Computed values

SnGeSe4 (I-4), Fe substituting for Sn, 1 in 5 / DFT (PBE) / total spin moment m<sub>s</sub> of the cell: 3.999 Bohr magnetons / largest local spin magnetic moment μ<sub>spin</sub>: 2.851 Bohr magnetons
Zn<sub>2</sub>VAsO<sub>7</sub> (Cm), Br-for-O substitution (Br<sub>O</sub>) (site 3 of 5), 1 in 21 / DFT (PBE) / total spin moment m<sub>s</sub> of the cell: 1 Bohr magnetons / largest local spin magnetic moment μ<sub>spin</sub>: 1.021 Bohr magnetons